Calculated properties

We ran RPBE against the same structure on PtCu in Pm-3m (compare: structure) and found that its ΔE (RPBE) relative to the lower-lying structure in the trial report is 72 meV atom⁻¹. We ran RPBE against the same structure on Li3P in Fm-3m (compare: structure) and found that its ΔE (RPBE) relative to the lower-lying structure in the trial report is 40 meV atom⁻¹. When SrO$_{2}$ in I4/mmm (compare: structure) is calculated with RPBE against the same structure, the ΔE (RPBE) relative to the lower-lying structure in the trial report is 45 meV atom⁻¹.